Calculated properties

Calculations on the reaction Ni(CH3NC(CH3)NCH2)(Me-amd)* → Ni(Me-amd)* + CH3NC(CH3)NCH2* on Al/Ni-terminated NiAl(110) (Me-amd: N,N'-dimethylacetamidinate) with optB88-vdW//rev-vdW-DF2 (remark: this method puts whole depositions too far uphill) yield a ΔE_rxn (species adsorbed separately) of -0.14 eV. With HSE06-D3(BJ)//r²SCAN+rVV10, we obtain for the reaction Ru(tmm)(CO)3 → Ru(tmm)(CO)2* + CO (Ru(tmm)(CO)3 = tricarbonyl(trimethylenemethane)ruthenium) at a full inhibitor layer of (dimethylamino)trimethylsilane (bound by SiMe3(NMe2) + H* → SiC3H9* + C2H7N; 2.7 per nm²), less one molecule per cell, on amorphous WO3 surface bearing 4.1 OH groups per square nanometer, a model of the native oxide on W metal (1.46 nm² surface unit cell) (remark: not checked against measurements; one patch of a glass that a learned potential made) a ΔE_rxn (separated reactants → adsorbed products) of 0.63 eV and a reaction energy between isolated reactants and isolated products of 0.79 eV. Calculations on Hf(N(CH3)2)4* → Hf(N(CH3)2)3* + N(CH3)2* on the Hf/N-terminated HfN(100) surface with RPBE//rev-vdW-DF2 (remark: this method puts whole depositions too far uphill; the program warned about an electronic state) yield a ΔE_rxn (species adsorbed separately) of -0.70 eV. With RPBE//r²SCAN+rVV10, we obtain for the reaction SiH3(NiPr2) → SiH2(NiPr2)* + H* (SiH3(NiPr2) = (diisopropylamino)silane) on bare Ru(0001) (1.01 nm² cell) (remark: not checked against measurements; other bonds change too) a ΔE_rxn (separated reactants → adsorbed products) of -2.35 eV. Calculations on the reaction Si-H* + MoO2Cl2 → Si-MoO2Cl* + HCl on Si(110), with one H on each top Si atom (1.25 nm² cell) with HSE06-D3(BJ)//r²SCAN+rVV10 (remark: not checked against measurements; the product isn't quite the equation's) yield a reaction energy between isolated reactants and isolated products of 0.47 eV. With r²SCAN+rVV10//rev-vdW-DF2, we obtain for the reaction SiHN(C(CH3)(NCH3))(CH3)* → Me-amd* + SiH* on Ir(111) (Me-amd: N,N'-dimethylacetamidinate) (remark: not checked against measurements) a ΔE_rxn (species adsorbed separately) of -0.31 eV. Calculations on MoCl4(a) → MoCl3(a) + Cl(a) on the Si-terminated (110) face of Mo3Si with RPBE//rev-vdW-DF2 (remark: this method puts whole depositions too far uphill) yield a ΔE_rxn (species adsorbed separately) of -0.43 eV. Calculations on the reaction CH2C* → CH2* + C* on Al/Rh-terminated RhAl(110) with rev-vdW-DF2 (remark: not checked against measurements) yield a ΔE_rxn (species adsorbed separately) of 1.48 eV. Calculations on the reaction O-H* + CoCp2 → O-Co(C5H5)* + CpH (CoCp2 = bis(cyclopentadienyl)cobalt) on O-terminated TiN(111) with 1 ML O on the sites of the next N layer and H on 1/3 of the O atoms (0.93 nm² surface unit cell) with optB88-vdW//r²SCAN+rVV10 (remark: not checked against measurements) yield a reaction energy between isolated reactants and isolated products of 0.03 eV and a ΔE_rxn (separated reactants → separated products, surface annealed) of 0.31 eV. Calculations on the reaction Ru(chd)(CO)2* + H2 → Ru(chd)(CO)(H2)* + CO on methylated amorphous SiO2 (a model of SiOCH), with 2.8 Si-CH3 and 1.4 OH per nm², carrying the product of Ru(chd)(CO)3 → Ru(chd)(CO)2* + CO (1.45 nm² surface unit cell) with HSE06-D3(BJ)//r²SCAN+rVV10 (remark: not checked against measurements; one patch of a glass that a learned potential made; the slab may have a lower form) yield a ΔE_rxn (separated reactants → adsorbed products) of 1.14 eV, a reaction energy between isolated reactants and isolated products of 1.30 eV and an energy required to desorb the gaseous product of 0.16 eV. With rev-vdW-DF2//r²SCAN+rVV10, we obtain for the reaction O-H* + WF6 → O-WF5* + HF at a full inhibitor layer of bis(dimethylamino)dimethylsilane (bound by SiMe2(NMe2)2 + H* → SiC4H12N* + C2H7N; 1.8 per nm²), less one molecule per cell, on amorphous Al2O3 surface with an OH density of 7.2 nm⁻² (1.11 nm² surface unit cell) (remark: not checked against measurements; one patch of a glass that a learned potential made; other bonds change too; the slab has a lower form) a ΔE_rxn (separated reactants → adsorbed products) of -1.63 eV and a reaction energy between isolated reactants and isolated products of -0.88 eV. Calculations on the reaction Co(Cp)* → Co(cyclo[CCHCHCHCH])* + H* on Co/Si-terminated CoSi(100) precovered with 13.7 Si per nm² (1.17 nm² surface supercell) with RPBE//rev-vdW-DF2 (remark: this method puts whole depositions too far uphill; the surface itself rearranges; the layer rearranges into a higher form than its reference, and a lower one may exist) yield a ΔE_rxn (species adsorbed separately) of -0.03 eV. Calculations on the reaction Ge-H* + Ge2H6 → Ge-GeH2(GeH3)* + H2 on 2×1 reconstruction of the Si0.5Ge0.5 (100) surface terminated with one hydrogen per dimerized atom (1.22 nm² surface unit cell) with rev-vdW-DF2//r²SCAN+rVV10 (remark: not checked against measurements; one random arrangement of the alloy) yield a ΔE_rxn (separated reactants → adsorbed products) of -0.66 eV, a reaction energy between isolated reactants and isolated products of -0.61 eV and an energy required to desorb the gaseous product of 0.04 eV. With optB88-vdW//rev-vdW-DF2, we obtain for the dissociation step *cyclo[CH(SiI)CHCHCHCH] → *C5H5 + *SiI on TiSi(210) (Si-terminated, axes b < c < a) (remark: not checked against measurements) a ΔE_rxn (species adsorbed separately) of -0.20 eV. With optB88-vdW//rev-vdW-DF2, we obtain for the reaction MoHO2Br* → MoO2Br* + H* on Mo(110) (remark: this method puts whole depositions too far uphill) a ΔE_rxn (species adsorbed separately) of -0.19 eV. With r²SCAN+rVV10//rev-vdW-DF2, we obtain for the reaction CH3N(CH2)CH3* → CH3N(CH)CH3* + H* on W(110) (remark: not checked against measurements) a ΔE_rxn (species adsorbed separately) of -0.60 eV. With r²SCAN+rVV10//rev-vdW-DF2, we obtain for B–N bond cleavage in adsorbed BN on Rh(211), leaving B* and N* (remark: not checked against measurements; the slab's lower magnetic state isn't used) a ΔE_rxn (species adsorbed separately) of -0.14 eV. With r²SCAN+rVV10//rev-vdW-DF2, we obtain for the elementary step MoH2* + * → MoH* + H* on tetragonal MoSi2(112) with Si termination (remark: this method puts whole depositions too far uphill) a ΔE_rxn (species adsorbed separately) of -0.08 eV. With RPBE//rev-vdW-DF2, we obtain for the SiH3CH3* → CH3* + SiH3* reaction on silicon-terminated MnP-type RhSi(011) (axes b < a < c) (remark: not checked against measurements) a ΔE_rxn (species adsorbed separately) of -0.95 eV. Calculations on the reaction P-O + HF → P-F + H-O of one molecule with one P-O bond in BPSG with an atomic ratio B:P:Si = 3:2:14 (modeled as Si28B6P4O75) (avg. over 3 typical bond sites) with PBE0-D3(BJ) on r²SCAN+rVV10 geometries (remark: the same calculation in r2SCAN+rVV10 missed its lab check on reaction energies; the glass is a bond-switching model) yield a product-state energy with the free molecule plus empty glass as the zero of energy (negative = more stable) of 0.03 eV. With r²SCAN+rVV10//rev-vdW-DF2, we obtain for CH2NHCHC(a) → CHNHCHC(a) + H(a) on the Ni(111) facet (remark: not checked against measurements) a ΔE_rxn (species adsorbed separately) of -0.30 eV. With HSE06-D3(BJ)//r²SCAN+rVV10, we obtain for the reaction O-H* + MoCl5 → O-MoCl4* + HCl at a full inhibitor layer of ethanol (bound by EtOH + OH* → C2H5O* + H2O; 5.9 per nm²) on amorphous HfO2 surface with an OH density of 6.7 nm⁻² (1.19 nm² surface unit cell) (remark: not checked against measurements; one patch of a glass that a learned potential made) a reaction energy between isolated reactants and isolated products of -0.75 eV. With rev-vdW-DF2//r²SCAN+rVV10, we obtain for the etch step (*Ge)3GeF + F2(g) → (*Ge)2GeF2 + *GeF (F2 breaking the Ge-Ge back bond) on H/Ge(111) at a coverage of one H on every top-layer Ge atom (1.25 nm² supercell) (remark: not checked against measurements) an E(product) − E(separated reactants) of -5.40 eV. Calculations on the reaction Ta(N(CH3)2)2N* + H* → Ta(N(CH3)2)N* + HN(CH3)2* on N-terminated ε-TaN(10-11) with RPBE//rev-vdW-DF2 (remark: this method puts whole depositions too far uphill) yield a ΔE_rxn (species adsorbed separately) of 0.91 eV. Calculations on I loss from SiI2N(C(CH3)(NCH3))(CH3)* to give SiIN(C(CH3)(NCH3))(CH3)* + I* on the Ni-terminated (100) facet of δ-Ni2Si (axis order b < a < c) with r²SCAN+rVV10//rev-vdW-DF2 (remark: not checked against measurements; an adsorbate has partly split) yield a ΔE_rxn (species adsorbed separately) of -1.14 eV. Calculations on the transfer of one iodine atom from adsorbed MoNI3 to the Mo/N-terminated β-Mo2N(001) surface to leave adsorbed MoNI2 with optB88-vdW//rev-vdW-DF2 (remark: this method puts whole depositions too far uphill; the program warned about an electronic state) yield a ΔE_rxn (species adsorbed separately) of -0.40 eV. Calculations on the reaction Al(CH3)2BrCl* → Al(CH3)2Br* + Cl* on Al-terminated Al3Ta(110) with optB88-vdW//rev-vdW-DF2 (remark: this method puts whole depositions too far uphill) yield a ΔE_rxn (species adsorbed separately) of -0.08 eV. With r²SCAN on r²SCAN+rVV10 geometries, we obtain for the reaction Sc-O + H2O → Sc-OH + H-O of one molecule with one Sc-O bond in non-crystalline Sc2O3 (avg. over 3 typical bond sites) (remark: the same calculation in r2SCAN+rVV10 missed its lab check on reaction energies; a learned potential made the glass; the search is unsure in glasses with a metal; many such bonds gave no path; at some sites the attacked bond doesn't fully break) a product-state energy with the free molecule plus empty glass as the zero of energy (negative = more stable) of 1.34 eV. Calculations on the dissociation step *IrH(PF3)3 → *IrH(PF3)2 + *PF3 on the (110) facet of IrAl terminated by both Al and Ir with RPBE//rev-vdW-DF2 (remark: this method puts whole depositions too far uphill) yield a ΔE_rxn (species adsorbed separately) of -1.17 eV. With optB88-vdW//rev-vdW-DF2, we obtain for the dissociation step cyclo[C(CH2CH3)(SiCl2)CHCHCHCH]_ads → CpEt_ads + SiCl2_ads on the CoSi2(111) slab terminated by Si (remark: not checked against measurements) a ΔE_rxn (species adsorbed separately) of -0.26 eV. Calculations on the reaction MoOF4 → MoOF3* + F* at a full inhibitor layer of acetic acid (bound by AcOH + NH2* → C2H3O2* + NH3; 4.3 per nm²) on amorphous Si3N4 with surface densities of 4.3 NH2 and 4.3 NH per nm² (1.16 nm² surface unit cell) with HSE06-D3(BJ)//r²SCAN+rVV10 (remark: not checked against measurements; its edge-sharing tetrahedra may be unusually reactive; one patch of a glass that a learned potential made; other bonds change too; the slab has a lower form) yield a ΔE_rxn (separated reactants → adsorbed products) of -1.36 eV. Calculations on the reaction Co(iPr-amd)* + H* → Co* + HiPr-amd* on Co(0001) (HiPr-amd: N,N'-diisopropylacetamidine, iPr-amd: N,N'-diisopropylacetamidinate) with r²SCAN+rVV10//rev-vdW-DF2 (remark: this method puts whole depositions too far uphill) yield a ΔE_rxn (species adsorbed separately) of 0.77 eV.